First-principles data

[HSE06 on r2SCAN+rVV10 geometries] Lu/Ta co-doped tetragonal Hf0.5Zr0.5O2 (P42/nmc) with 12.5% Lu and 12.5% Ta on the cation sites, zero stress, one Hf12Zr12Lu4Ta4O64 special quasirandom structure (SQS) (remark: not checked against measurements): HOMO offset relative to the polar orthorhombic Pca2_1 phase, with levels aligned at the anions = -0.09 eV, ΔE_CBM vs polar Pca21 phase (anion alignment) = 0.10 eV
[scalar-relativistic ωB97M-V] two-atom system of uncharged Ag and Os in free space, head-on impact, CM-frame energies, lowest electronic state obtained (remark: not checked against measurements): distance of closest approach at 300 eV = 0.970 Å, distance of closest approach at 1000 eV = 0.737 Å, distance of closest approach at 3000 eV = 0.542 Å
[LAK ΔSCF on r2SCAN geometries] non-crystalline Ga-Zn oxide of metal composition Ga:Zn = 5:1, hydroxyl's O at interstitial H (charge +1) (remark: a learned potential made the glass; without the cell's charged background, about 0.2 eV higher per unit of positive charge; some sites include a lasting rearrangement of the glass): mean shift in O 1s core-electron binding energy (ΔCEBE) across 8 sites, measured from the oxygen average in the defect-free film = 1.39 eV, Eb(O 1s, lowest of 8 sites) − Eb(O 1s, defect-free film mean) = 0.86 eV, shift in O 1s core-electron binding energy (ΔCEBE) from the O average of the film without defects, maximum of 8 sites = 1.85 eV
[r2SCAN-D4//ωB97X-D3(BJ)] gas-phase dissociative ionization e⁻ + Ga(NEt2)3 → Ga(NEt2)2 + NEt2⁺ (rearranged) + 2 e⁻ (remark: not checked against measurements): 0 K thermochemical threshold energy = 8.07 eV
[transition-state theory on rev-vdW-DF2//r2SCAN+rVV10] Si(111), with one H on each top Si atom, etch step (*Si)GeHF2 + HF(g) + H2O(g) → *SiH + GeHF3(g) + H2O(g) (HF breaking the last Ge-Si back bond, with H2O as the proton's relay), 1.15 nm² cell (remark: r2SCAN+rVV10 missed its lab check on barriers): log10 of the elementary-step rate constant in s⁻¹ from the adsorbed state at T = 25 °C = -15.7, log10 of the elementary-step rate constant in s⁻¹ from the adsorbed state at T = 250 °C = -4.2, log10 of the elementary-step rate constant in s⁻¹ from the adsorbed state at T = 600 °C = 1.9
[rev-vdW-DF2] substitutional Sn at the Ti site 1.3 Å below the Al-terminated γ-TiAl(110) surface, 4-atom cell indexing (remark: this method missed its lab check on pure metals): ΔE_sub for host + α-Sn(s) → Sn-substituted host + Ti(s) = 0.00 eV, segregation energy E_seg with respect to the same type of site at a depth of 4.2 Å (negative if this site is favoured) = -0.85 eV
[HSE06 + Boltzmann transport with a constant mean free path] orthorhombic rhodium monogermanide, r2SCAN-relaxed structure, b < a < c (remark: the same calculation in r2SCAN missed its lab check; a component's sign depends on the scattering that is assumed; so anisotropic that a polycrystal's value can lie far from the mean): low-field ordinary Hall constant at 295 K for a field applied along the a direction (positive if hole-like) = 3.98 ×10⁻¹⁰ m³/C, ordinary Hall coefficient R0 at 295 K in a weak field parallel to b (negative for electron-like carriers) = -1.01 ×10⁻¹⁰ m³/C, weak-field ordinary Hall constant at 295 K for a c-axis field (positive if hole-like) = 4.72 ×10⁻¹⁰ m³/C, ordinary RH at 295 K (low-field limit, directional average, negative if electron-like) = 2.56 ×10⁻¹⁰ m³/C
[DFT (r2SCAN)] amorphous oxide with a metal composition of In:Ga:Zn = 4:2:3, O atom (bonded to 2 In and 1 Ga; 3.00 Å from the defect) at interstitial H (charge +1; as a hydroxyl; nearest metals In at 2.7 Å, Ga at 2.7 Å, In at 2.8 Å, In at 2.8 Å and Ga at 3.2 Å) (remark: such values missed their lab check; a learned potential made the glass): ¹⁷O QCC (C_Q) = 4.62 MHz, electric field gradient asymmetry parameter = 0.37
[r2SCAN+rVV10] antipolar o-HfO2 (211) film (Pbca, freestanding, 5 cation layers thick), H2O adsorbed on both surfaces at 8 per 89 Å² each, indexed to lattice parameters 10.0, 5.2 and 5.0 Å (remark: not checked against measurements): relative energy ΔE taking the bulk m-phase (P21/c) and isolated H2O at 0 K as zero = -46.6 meV per cation, energy of the parent bulk crystal relative to the bulk monoclinic (P21/c) phase = 24.0 meV per cation
[DFT (r2SCAN)] InGaZnO4 in a low-density amorphous state at 4.75 g/cm³, Ga atom (bonded to 4 O; 3.99 Å from the defect) at an O vacancy holding two H (charge +2; as one H on metal and a hydroxyl; the missing O was bonded to 1 Ga and 2 Zn; nearest metals Ga at 1.8 Å, Zn at 2.5 Å, Zn at 2.8 Å, In at 3.1 Å and Ga at 3.7 Å) (remark: not checked against measurements; a learned potential made the glass; without the cell's charged background, about 0.2 eV higher per unit of positive charge; with the core hole its sign may differ): ΔEB(Ga 1s, initial state) with respect to the pristine-film Ga average = 0.08 eV, Ga 1s binding energy shift in the initial-state approximation, relative to the same atom without the defect = 0.04 eV
[DFT (r2SCAN)] V_O + N near the interface of a-Al2O3 on a-In3GaZn2O8, 2.6 Å deep in a-In3GaZn2O8, measured from interface 1 (remark: one site in one model; a metastable level in HSE06; the glass itself may hold the carrier; includes a wider rearrangement of the stack; the same calculation in HSE06 missed its lab check): thermodynamic charge-state transition energy (+2/+1) measured from the valence band top of amorphous In3GaZn2O8 = 1.18 eV, thermodynamic charge-state transition energy (0/-1) measured from the valence band top of amorphous In3GaZn2O8 = 0.78 eV
[RPBE on r2SCAN geometries] hexagonal elemental ruthenium (P6_3/mmc), Pt substituting for Ru at the I1 intrinsic stacking fault on (0001) (remark: not checked against measurements; the reference site may not be converged): segregation energy at the site closest to the fault plane (negative = bound) = -0.239 eV